DFT results

* Al<sub>10</sub>Si<sub>2</sub>Sr<sub>3</sub> [I4/mmm, tetragonal]: r²SCAN average surface energy γ<sub>avg</sub> of the Wulff particle 0.73 J m⁻², flatness of the crystal's equilibrium form 1.14, elongation of the equilibrium crystal shape 1, sphericity of the equilibrium crystal shape 0.94, energy of formation of a 5 nm nanocrystal -0.130 eV per atom
* Cr2SnF8 [P-1]: r²SCAN average surface energy γ<sub>avg</sub> of the Wulff particle 0.36 J m⁻², area fraction of the dominant facet family in the Wulff shape 60 %, flatness of the crystal's equilibrium form 2.72, elongation of the equilibrium crystal shape 1.07, sphericity of the equilibrium crystal shape 0.74, energy of formation of a 5 nm nanocrystal -2.847 eV per atom
* SeZn [Pnnm, orthorhombic]: r²SCAN+rVV10 average surface energy γ<sub>avg</sub> of the Wulff particle 0.55 J m⁻², flatness of the crystal's equilibrium form 1.19, elongation of the equilibrium crystal shape 1.46, energy of formation of a 5 nm nanocrystal -0.708 eV per atom [experiment: SeZn (F-43m): surface energy = 0.6 J/m² ((110) face, fracture energy, fracture experiments)]
* In<sub>13</sub>N<sub>8</sub> [R3m, rhombohedral]: r²SCAN+rVV10 average surface energy γ<sub>avg</sub> of the Wulff particle 0.77 J m⁻², area fraction of the dominant facet family in the Wulff shape 57 %, flatness of the crystal's equilibrium form 2.49, elongation of the equilibrium crystal shape 1, energy of formation of a 5 nm nanocrystal 0.057 eV per atom
* NaTa7W10Sb2 [P4/mmm]: r²SCAN average surface energy γ<sub>avg</sub> of the Wulff particle 0.79 J m⁻², area fraction of the dominant facet family in the Wulff shape 78 %, flatness of the crystal's equilibrium form 6.95, elongation of the equilibrium crystal shape 1, sphericity of the equilibrium crystal shape 0.52, energy of formation of a 5 nm nanocrystal 0.082 eV per atom
* NaLi4Ti10B24 [P6/mmm]: r²SCAN average surface energy γ<sub>avg</sub> of the Wulff particle 0.50 J m⁻², area fraction of the dominant facet family in the Wulff shape 89 %, flatness of the crystal's equilibrium form 14.80, elongation of the equilibrium crystal shape 1
* O<sub>15</sub>V<sub>8</sub> [C2/m, monoclinic]: r²SCAN average surface energy γ<sub>avg</sub> of the Wulff particle 0.59 J m⁻², area fraction of the dominant facet family in the Wulff shape 44 %, flatness of the crystal's equilibrium form 1.64, elongation of the equilibrium crystal shape 1.02, energy of formation of a 5 nm nanocrystal -2.506 eV per atom
* GeIn<sub>4</sub>STe<sub>3</sub> [Pa-3, cubic]: r²SCAN+rVV10 average surface energy γ<sub>avg</sub> of the Wulff particle 0.59 J m⁻², area fraction of the dominant facet family in the Wulff shape 30 %, flatness of the crystal's equilibrium form 1, elongation of the equilibrium crystal shape 1, sphericity of the equilibrium crystal shape 0.96, energy of formation of a 5 nm nanocrystal -0.292 eV per atom
* B<sub>7</sub>Cu<sub>3</sub>O<sub>12</sub> [F-43c, cubic]: r²SCAN+U average surface energy γ<sub>avg</sub> of the Wulff particle 0.58 J m⁻², area fraction of the dominant facet family in the Wulff shape 100 %, flatness of the crystal's equilibrium form 1, elongation of the equilibrium crystal shape 1, sphericity of the equilibrium crystal shape 0.90, energy of formation of a 5 nm nanocrystal -2.127 eV per atom
* alpha-O<sub>5</sub>Ti<sub>3</sub>: r²SCAN average surface energy γ<sub>avg</sub> of the Wulff particle 0.90 J m⁻², area fraction of the dominant facet family in the Wulff shape 45 %, flatness of the crystal's equilibrium form 1.03, elongation of the equilibrium crystal shape 1.09, sphericity of the equilibrium crystal shape 0.87, energy of formation of a 5 nm nanocrystal -3.138 eV per atom
* As<sub>6</sub>Ir<sub>7</sub>Mg<sub>4</sub> [Im-3m, cubic], face: (1 0 0): r²SCAN average surface energy γ<sub>avg</sub> of the Wulff particle 1.10 J m⁻², flatness of the crystal's equilibrium form 1, elongation of the equilibrium crystal shape 1, sphericity of the equilibrium crystal shape 0.95, energy of formation of a 5 nm nanocrystal -0.366 eV per atom, area fraction of {100} facets in the Wulff shape 0.0 %
* Fe<sub>2</sub>O<sub>3</sub> [C2/c, monoclinic]: r²SCAN+U (remark: with most of the surface rearranged) average surface energy γ<sub>avg</sub> of the Wulff particle 1.10 J m⁻², area fraction of the dominant facet family in the Wulff shape 44 %, elongation of the equilibrium crystal shape 1.02 [experiment: Fe2O3 (R-3c): mean surface energy = 1.35 J/m² (300 K)]
* In<sub>8</sub>Mg [I4/mmm, tetragonal]: r²SCAN+rVV10 average surface energy γ<sub>avg</sub> of the Wulff particle 0.54 J m⁻², area fraction of the dominant facet family in the Wulff shape 31 %, flatness of the crystal's equilibrium form 1, elongation of the equilibrium crystal shape 1.05, sphericity of the equilibrium crystal shape 0.96, energy of formation of a 5 nm nanocrystal 0.080 eV per atom
* tausonite (O<sub>3</sub>SrTi): r²SCAN+U+rVV10 average surface energy γ<sub>avg</sub> of the Wulff particle 1.51 J m⁻², area fraction of the dominant facet family in the Wulff shape 46 %, flatness of the crystal's equilibrium form 1, elongation of the equilibrium crystal shape 1, sphericity of the equilibrium crystal shape 0.98, energy of formation of a 5 nm nanocrystal -3.345 eV per atom
* SiB6 [R-3m]: r²SCAN average surface energy γ<sub>avg</sub> of the Wulff particle 1.80 J m⁻², area fraction of the dominant facet family in the Wulff shape 28 %, flatness of the crystal's equilibrium form 1.11, elongation of the equilibrium crystal shape 1, sphericity of the equilibrium crystal shape 0.92, energy of formation of a 5 nm nanocrystal 0.228 eV per atom
* InLiN [P6<sub>3</sub>/mmc, hexagonal]: r²SCAN average surface energy γ<sub>avg</sub> of the Wulff particle 0.85 J m⁻², area fraction of the dominant facet family in the Wulff shape 48 %, flatness of the crystal's equilibrium form 1.65, elongation of the equilibrium crystal shape 1, sphericity of the equilibrium crystal shape 0.83, energy of formation of a 5 nm nanocrystal -0.256 eV per atom